Calculated properties

According to HSE06, the (001) CdAg2SiSe3S surface (Cm, #8) (half a plane of Ag termination above 2 Se, from the bulk band edges) has an E_vac − E_VBM of 5.3 eV.

According to HSE06, the (102) LaAsTe surface (Pnma, #62) (half a plane of As termination above As, from the bulk band edges) has an E_vac − E_VBM of 5.2 eV.

According to HSE06, the (10-10) Ga3Sr3SbSi2O14 surface (P321, #150) (O termination above Sr, from the bulk band edges) has an E_vac − E_VBM of 8.3 eV.

According to r2SCAN+U, the (100) TaTiFeO6 surface (P42nm, #102) (3 O termination above FeTiTa, from the bulk band edges) has an E_vac − E_VBM of 8.0 eV.

According to HSE06, the (110) surface of GeSiS3 (P21/c) (ending in Ge over 2 S, from the bulk band edges) has an E_vac − E_VBM of 6.0 eV.

According to HSE06, the (001) ferric selenate surface (P21/c, #14) (O termination above O and 2 O, from the bulk band edges) has an E_vac − E_VBM of 9.9 eV.

At the HSE06 level, the (021) dirubidium oxalate surface (Pbam, #55) (O termination above Rb, from the bulk band edges) shows an E_vac − E_VBM of 6.3 eV.

At the r2SCAN+rVV10 level, the (10-14) GdCsS2 surface (R-3m, #166) (S termination above CsGd, from the bulk band edges) shows an E_vac − E_VBM of 4.6 eV.